DFT results

Task: estimate the DFT-LDA result for the (010) face of monoclinic Ba<sub>2</sub>CaUO<sub>6</sub> (P2<sub>1</sub>/c, no. 14) (6.1 Å thick).
Answer: conduction band minimum below the vacuum level 3.48 eV

Task: estimate the DFT (PBEsol) result for Ga substituting for Ge (8-fold site) in PdNiGe2 (P21/m) (6.25% Ga).
Answer: density of states within about 0.4 eV of the Fermi energy 0.314 states/eV per atom

Task: estimate the r2SCAN meta-GGA result for a (001) slab of BaNiGe (slab thickness of about 8 Å, indexed in the ordered cell, Ge atoms nearest the surface replaced with Si).
Answer: vacuum work function 4.05 eV

Task: estimate the HSE06 hybrid DFT result for the (110) face of tetragonal RuCuGa<sub>2</sub> (P4/mmm, no. 123) (8.8 Å thick).
Answer: calculated band gap 0.00 eV

Task: estimate the DFT (PBEsol) result for the (100) face of tetragonal La<sub>6</sub>AgGa (I4/mmm, no. 139) (13.3 Å thick).
Answer: surface energy per unit area 0.80 J/m^2

Q: What does DFT-LDA give for the (11-20) surface of HfZr2N (R-3m) (6.4 Å film)?
A: The density of states within about 0.2 eV of the Fermi energy is 1.205 states/eV per atom.

Q: What does r2SCAN meta-GGA give for a neutral O interstitial in AuRhO2 (P63/mmc) (32-atom cell, from the pure elements)?
A: The defect formation energy is 1.30 eV.

Q: What does DFT-LDA give for triclinic TaSn<sub>2</sub>S<sub>4</sub>Se<sub>2</sub> (P1, no. 1)?
A: The density of states within about 0.4 eV of the Fermi energy is 0.248 states/eV per atom.

Task: estimate the TASK result for tin incorporated on the iron sublattice in cubic Co<sub>2</sub>FeSi (Fm-3m, no. 225) (25% Sn-doped).
Answer: density of states within about 0.4 eV of the Fermi energy 0.191 states/eV per atom, spin polarization near the Fermi level 45.90 %, total spin moment per cell 20 μ_B and highest spin moment of any atom 3.208 μ_B

Q: What does DFT-LDA give for the (110) face of orthorhombic Ag<sub>9</sub>Cu (Pmmm, no. 47) (4.6 Å thick) (remark: doubtful: it includes the strain energy of another functional's geometry)?
A: The surface energy per unit area is 1.37 J/m^2.

Task: estimate the HSE06 hybrid DFT result for copper incorporated on the platinum sublattice (next to 2 B) in hexagonal UPt<sub>4</sub>B (P6/mmm, no. 191) (12.5% Cu-doped).
Answer: density of states within about 0.4 eV of the Fermi energy 0.342 states/eV per atom, spin polarization near the Fermi level 8.56 %, total spin moment per cell 4.388 μ_B and highest spin moment of any atom 2.079 μ_B

Task: estimate the MS0 result for a (110) slab of Ba<sub>2</sub>AuSb (slab thickness of about 12 Å, indexed in the ordered cell, Sb atoms nearest the surface replaced with Bi).
Answer: ionization energy 2.96 eV

Task: estimate the MACE-MPA-0 (machine-learned potential) result for the (100) face of orthorhombic Pt<sub>2</sub>PdB (Cmcm, no. 63) (6.7 Å thick).
Answer: surface energy per unit area 1.53 J/m^2

Task: estimate the r2SCAN meta-GGA result for selenium incorporated on the sulfur sublattice in rhombohedral LaYPS (R3m, no. 160) (1 out of 7).
Answer: density of states within about 0.4 eV of the Fermi energy 0.349 states/eV per atom

Q: What does r2SCAN meta-GGA give for tetragonal Pd<sub>2</sub>Ge (I4/mmm, no. 139)?
A: The volume is 16.4 Å³ per atom.

Q: What does r2SCAN meta-GGA give for selenium incorporated on the sulfur sublattice (site 1 of 5) in monoclinic NaPS<sub>3</sub> (P2<sub>1</sub>/m, no. 11) (1 out of 24)?
A: The calculated maximum gap around the Fermi energy is 2.300 eV and the calculated gap between the highest occupied and lowest unoccupied levels is 2.300 eV.